Calculated properties

compound; space group; method; average surface energy of the equilibrium crystal shape [J m⁻²]; area fraction of the dominant facet family in the Wulff shape [%]; ECS flatness; elongation of the equilibrium morphology; sphericity of the Wulff shape; formation energy of a 5 nm nanoparticle [eV/atom]
NaWO3; R-3c; r2SCAN; 1.25; 45; 1; 1; 0.93; -2.175
MgF2; P2/m, monoclinic; r2SCAN+rVV10; 0.59; 31; 2.15; 1; 0.83; -3.706